{"formula": "reaction MoH2Cp2* → MoH2(cyclo[CCHCHCHCH])(Cp)* + H* on Mo(321) precovered with 10.8 NH per nm²", "case": "1.67 nm² cell", "xc": "harmonic transition-state theory on RPBE//rev-vdW-DF2", "remark": "may be too fast, as any rise to the separated fragments isn't counted", "log10 γ (reaction probability per gas-phase collision with the surface, no blocking by the layer, 300 °C)": -31.1}
{"formula": "aqueous H2O2/HF oxidation of the edge Si(OH)2-Si bond on an H-terminated Si10 cage representing Si(100)", "case": "3 further explicit waters, etchant at 1 mol/L, its parts already together, multistep oxidation", "xc": "ωB97M-V/SMD//B3LYP-D4", "remark": "this method missed its lab check", "G_rel of the reactant complex (RC) at 25 °C, with the infinitely separated reactants set to zero [kJ mol⁻¹]": 11.7, "Gibbs free energy of the intermediate (adduct) relative to the separated reactants at 25 °C [kJ mol⁻¹]": 67.8, "TS2 free energy at 25 °C referenced to infinitely separated reactants (Si-O bond making, Si-Si and O-O bond breaking, 2 H transfers) [kJ mol⁻¹]": 85.6, "free energy of the product complex with respect to the isolated reactants at 25 °C [kJ mol⁻¹]": -510.0}